## BaSrTi2O6 [Fm-3m]
PBE results
highest Γ-point phonon frequency of the simulation cell: 749.7 cm-1